Task: estimate the r2SCAN meta-GGA result for ruthenium in an interstitial position in tetragonal GeO₂ (in the lowest form on its migration path) (remark: a rival form or path lies close; not checked against measurements).
Answer: relaxation volume of the defect with charge +2, electron chemical potential at the VBM 20.1 Å³ and Ω_rel for q = +2 with E_F at the conduction-band minimum 36.6 Å³

Q: What does transition-state theory on r2SCAN+rVV10 give for an isolated Al adatom at an Sb-alloyed B-type step edge on Al(111) (Sb in alternate edge sites) (remark: this method missed its lab check on barriers; the added element's arrangement is assumed; only a scale, as the barrier is under 3 kT)?
A: The per-path rate constant for adatom hopping on the terrace at 100 °C is 3.1e+11 s⁻¹, the per-path rate constant for adatom hopping on the terrace at 250 °C is 6.2e+11 s⁻¹ and the per-path rate constant for adatom hopping on the terrace at 400 °C is 9.2e+11 s⁻¹.

Task: estimate the PBEsol on HSE06 geometries result for the complex formed by a gallium vacancy defect and a fluorine dopant on a nitrogen site in hexagonal GaN (charge +1, spin 1, about Cs symmetry, nucleus: Ga with 4 N at 1.93 to 1.94 Å, 1.93 Å from the atom with the most spin, mean of 2 alike) (remark: the ground state is unsure).
Answer: ⁶⁹Ga nuclear quadrupole coupling eQV_zz/h 5.40 MHz and net unpaired spin inside the atomic Voronoi polyhedron 0.003 electrons

Q: What does B2GP-PLYP-D3(BJ)//ωB97X-D3(BJ) give for gaseous WO(OMe) (name: methoxooxotungsten) (remark: the doublet is spin-contaminated, so the true gap may differ much)?
A: The E_elec(S = 1/2) − E_elec(S = 3/2) is 0.34 eV.

Task: estimate the HSE06 hybrid DFT result for N on C's site next to interstitial H in 4H-SiC (P63mc) (4H polytype, charge +1, spin 1/2, on the quasi-cubic site of C, about Cs symmetry, nucleus: H with 3 Si at 1.92 to 2.00 Å and 3 C at 2.06 to 2.12 Å, part of the defect and with the most spin) (remark: this charge is never the stable one).
Answer: ¹H isotropic hyperfine coupling constant 1002 MHz, ¹H anisotropic hyperfine constant b (A∥ = a + 2b) 2.55 MHz, net unpaired spin inside the atomic Voronoi polyhedron 0.462 electrons, site-projected net spin of s character (PAW sphere) 0.261 electrons and PAW-sphere p spin population of the atom 0.002 electrons

Q: What does LAK give for CaLiSi₂ (#62) (r2SCAN structure, axes b < a < c)?
A: The specific Sharvin conductance, (111) plane is 0.344 ×10¹⁵ S/m².

Q: What does transition-state theory with Eckart tunneling on PW6B95-D3(BJ)//ωB97X-D3(BJ) give for the gas-phase reaction HfCl4 + SiF(OSiH3)3 → HfCl3F + SiCl(OSiH3)3 (second reactant: a molecular model of a fluoride; surface modeled: silica) (remark: not checked against measurements; another of the model's groups binds in the highest saddle, which may lie too low)?
A: The log10 of the bimolecular rate constant in cm³/(molecule·s) at 100 °C (high-pressure limit) is -21.6, the log10 of the bimolecular rate constant in cm³/(molecule·s) at 200 °C (high-pressure limit) is -20.5, the log10 of the bimolecular rate constant in cm³/(molecule·s) at 300 °C (high-pressure limit) is -19.7 and the log10 of the bimolecular rate constant in cm³/(molecule·s) at 400 °C (high-pressure limit) is -19.1.

Q: What does PBEsol + transition-state theory with r2SCAN vibrations give for HfSi2 (Cmcm) (stoichiometric crystal) (remark: the same calculation in r2SCAN missed its lab check on diffusion in compounds; a lower path may exist)?
A: The activation energy for net-transport (non-tracer) diffusion of whole formula units along the c axis at 300 °C is 4.09 eV, the base-10 logarithm of the formula-unit diffusion coefficient for net, non-tracer transport parallel to c, in cm²/s, at 100 °C is -55.6, the base-10 logarithm of the formula-unit diffusion coefficient for net, non-tracer transport parallel to c, in cm²/s, at 300 °C is -36.4 and the base-10 logarithm of the formula-unit diffusion coefficient for net, non-tracer transport parallel to c, in cm²/s, at 400 °C is -31.0.

Task: estimate the rev-vdW-DF2 result for ZnBr_ads + H_ads → Zn_ads + HBr_ads on the (110) surface of tungsten (remark: this method puts whole depositions too far uphill).
Answer: ΔE_rxn (species adsorbed separately) 1.98 eV

Task: estimate the LC-ωPBE-D3(BJ)/SMD//B3LYP-D4 result for the Si–O bond-breaking reaction in aqueous HF etching of As-doped oxide, modeled by the SiF₃-OAs(OH)₂ cluster (3 further explicit waters, etchant at 1 mol/L, associative path) (remark: this method missed its lab check; in ωB97M-V/SMD it lies below a neighboring minimum, so is no barrier from that side).
Answer: free energy of the third activated complex (H transfer) relative to the sum of the individual reactant free energies at 25 °C 1.1 kJ/mol and Gibbs free energy of the fourth transition state (H transfer) relative to the separated reactants at 25 °C 3.1 kJ/mol

Task: estimate the HSE06-D3//r2SCAN+rVV10 result for fluorine adatom on bromine-terminated silicon (100)-(2×1) with one bromine atom on each dimer atom (coverage 0.85 per nm²) (remark: not checked against measurements; a bond of the surface opens).
Answer: energy of adsorption, negative when adsorption is favorable -3.44 eV and adsorption energy relative to ½ F₂ -2.66 eV

Task: estimate the PBE0-D3(BJ)//ωB97X-D3(BJ) result for the gas-phase dissociative electron attachment e⁻ + AlCl2(StBu) → AlCl2 + StBu⁻ (remark: not checked against measurements).
Answer: reaction threshold energy from thermochemistry at 0 K 1.80 eV

Q: What does HSE06 hybrid DFT give for interstitial H in Si2N2O (Cmc21) (net spin 0 μB at charge +1 and 1 μB at charge 0) (remark: a lower electronic state was found; one charge is never the lowest (negative U); from an extrapolated curve; such values missed their lab check)?
A: The ΔE_rel at q = 0, initial geometry q = +1 is 3.07 eV.

Task: estimate the HISS result for one Cl atom replacing one O atom in a-Ga₂O₃ (at an O site originally bonded to Ga at 1.83 Å, Ga at 1.91 Å, Ga at 1.92 Å) (remark: a learned potential made the glass; not checked against measurements; one site in one model).
Answer: reaction energy for filling the oxygen vacancy with ½Cl₂ (charge state 0 → +1, Fermi level at the CBM, negative if favorable) -0.72 eV and reaction energy for filling the oxygen vacancy with ½Cl₂ (charge state +2 → +1, Fermi level at the CBM, negative if favorable) -2.99 eV

Task: estimate the HISS result for a near-interface Si dangling bond backed by three N, Si₃N₄ on the polar faces of Al₀.₂₅Ga₀.₇₅N (1.0 Å into the amorphous Si3N4 from interface 2, the N face, (000-1), of Al0.25Ga0.75N against Si3N4, total charge 0, reaction: Si• + H2O → Si-OH + H) (remark: one path at one site in one model; the released atom ends up bonded, not free; not checked against measurements).
Answer: relative energy of the initial state (zero: separated neutral dangling bond and H₂O gas molecule) -0.09 eV, ΔE_TS vs. DB⁰ + H₂O(g) 1.23 eV and final-state energy, E_FS, with the bare neutral dangling bond and H₂O in the gas phase as the energy zero 0.30 eV

Q: What does LDA on r2SCAN geometries give for the γ-line for a rigid shift of 1/6[11-2] on the (111) plane of ZnTe (#216) (in the glide set, with 10×10²⁰ free holes per cm³) (remark: not checked against measurements)?
A: The unstable stacking fault energy γ_usf with relaxation only normal to the slip plane is 615 mJ/m² and the γ-surface energy at the full slip vector, atoms relaxed only perpendicular to the slip plane is 23.4 mJ/m².

Q: What does transition-state theory on rev-vdW-DF2//r2SCAN+rVV10 give for the reaction [C2H5O]* + Hf(NMe2)4 → NMe2* + [C2H5O]Hf(NMe2)3 (Hf(NMe2)4 = tetrakis(dimethylamido)hafnium) at a full inhibitor layer of ethanol (bound by EtOH + OH* → C2H5O* + H2O; 5.4 per nm²) on OH-terminated amorphous Al₂O₃ (7.2 OH nm⁻²) (1.11 nm² cell, gas at 10 Pa) (remark: not checked against measurements; from a constrained structure, not a true saddle; one patch of a glass that a learned potential made; the products lie above the transition state; the slab has a lower form; with estimated vibrations)?
A: The Arrhenius activation energy of the surface reaction starting from the adsorbed state at 250 °C is 1.26 eV, the log10 of the rate constant from the adsorbed state in s⁻¹ at 250 °C is -2.3 and the log10 of the reactive uptake coefficient at 250 °C is -15.9.

Q: What does PBEsol on HSE06 geometries give for an aluminum vacancy defect in wurtzite AlN (charge -2, spin 1/2, about Cs symmetry, nucleus: Al with 4 N at 1.87 to 1.90 Å, 1.87 Å from the atom with the most spin, mean of 2 alike) (remark: the isotropic part lacks core polarization)?
A: The ²⁷Al Fermi contact coupling A_iso is -21.8 MHz and the ²⁷Al anisotropic hyperfine constant b (A∥ = a + 2b) is 0.93 MHz.

Q: What does ωB97M-V//ωB97X-D3(BJ) give for the gas-phase silylation Mo(CH2CHCH2)Cp(CO)2 + Si2H6 → Mo(SiH3)Cp(CO)2 + SiH3CH2CHCH2?
A: The Eckart tunnelling correction κ for the highest-energy TS at 100 °C is 1.1, the Eckart tunnelling correction κ for the highest-energy TS at 200 °C is 1.1, the Eckart tunnelling correction κ for the highest-energy TS at 300 °C is 1 and the Eckart tunnelling correction κ for the highest-energy TS at 400 °C is 1.

Q: What does RPBE//r2SCAN+rVV10 give for the reaction Cl(g) → Cl(surface) on Ag(111) surface carrying 4.6 adsorbed chlorine atoms per nm², with no termination before adsorption (0.86 nm² cell) (remark: r2SCAN+rVV10 missed its lab check)?
A: The ΔE_r averaged over coverage from 0 to this value is -2.54 eV.

Q: What does PBEsol + a Boltzmann size-effect model give for RhNb (#51) ((110) top surface, current in that plane and perpendicular to [001], single crystal with fully diffuse surfaces) (remark: not checked against measurements; its bulk resistivity comes from a calculation that missed its lab check; the lattice has imaginary phonons at 295 K in one or more functionals)?
A: The line resistivity at 295 K (5 nm CD, aspect ratio 1) is 71.4 μΩ-cm, the line resistivity at 295 K (10 nm CD, aspect ratio 1) is 59.5 μΩ-cm and the line resistivity at 295 K (20 nm CD, aspect ratio 1) is 53.7 μΩ-cm.

Task: estimate the harmonic transition-state theory on RPBE//rev-vdW-DF2 result for the elementary step SiF₃N(CH₃)₂* → N(CH₃)₂* + SiF₃* on Si-terminated RhSi(011) in the MnP structure (b < a < c setting) (remark: the reactant is unbound in this method, so this means little).
Answer: decadic logarithm of the forward rate coefficient in s⁻¹ at 200 °C 7.9, decadic logarithm of the forward rate coefficient in s⁻¹ at 300 °C 8.7 and decadic logarithm of the forward rate coefficient in s⁻¹ at 400 °C 9.2

Task: estimate the HSE06 hybrid DFT result for an interstitial O2 molecule in amorphous In-Ga-Zn oxide (In:Ga:Zn = 1:2:1) (at a site beside a void where it rests at charge 0 as a triplet O2 molecule, with O bonded to In at 2.59 Å, and O bonded to In at 2.45 Å) (remark: a learned potential made the glass; not checked against measurements, and a related check on crystals missed; one site in one model; includes a lasting rearrangement of the glass).
Answer: (0/1-) charge transition level below the CBM 1.40 eV and (1-/2-) charge transition level below the CBM 0.49 eV

Q: What does LAK on r2SCAN geometries give for an In atom (neighbours O at 2.06, 2.14, 2.14, 2.25 and 2.27 Å; H at 1.95 Å; nearest metal In at 3.20 Å; 1.95 Å from the defect) at an O vacancy holding two H (charge 0; as two H on metals; the missing O was bonded to 3 In and 1 Zn; nearest metals In at 2.1 Å, In at 2.1 Å, In at 2.1 Å, In at 3.3 Å and In at 3.8 Å) in amorphous 4:1:1 indium-gallium-zinc oxide (remark: such values missed their lab check, which had only other elements; a learned potential made the glass; includes a lasting rearrangement of the glass)?
A: The nuclear quadrupole interaction constant C_Q(¹¹⁵In) is 75 MHz and the electric-field-gradient (EFG) asymmetry η is 0.73.